Compound  Symmetry  System  Method  Computed bandgap [eV]
Zn2AsBr  R3m  sheet, 2 layers  optB88-vdW  0.00